Simulation summary

According to DFT (LDA), Ba3InS4Cl (I4/mcm) has a calculated largest gap near EF of 2.704 eV and a calculated energy of the lowest unoccupied state relative to the highest occupied state of 2.704 eV.
At the PET-OMat-S (machine-learned potential) level, the (110) facet of Ti2Ga3 (P4/m) (film 4.4 angstroms in thickness) shows a surface energy of 1.79 J/m2.
According to DFT (r2SCAN), the (001) surface of Sc8Hf2Zr (P-1) (13.7 Å film) has a surface energy of 1.40 J/m2.
At the SOGGA level, Hf substituting for Ca in CaMg3 (P63/mmc) (1 in 12) shows a substitution energy of 1.15 eV.
According to PET-MAD-S 1.6 (machine-learned potential), Au5AgZn4 (P4/mmm) has an elastic constant C44 of 44.71 GPa and a ν (Hill average) of 0.424.
At the DFT (LDA) level, a copper substitutional on iridium in Sc4IrBi2 (C2/c) (1/4 substitution) shows a density of states within about 0.4 eV of the Fermi energy of 0.744 states/eV per atom.
At the MACE-MPA-0 (machine-learned potential) level, BaSrFe2Rh2P4 (C222) shows a bulk modulus K of 83 GPa.
At the vdW-DF2 level, the (010) surface of Ge3Se2Te (P21/m) (10.1 Å film) shows an IP of 5.03 eV.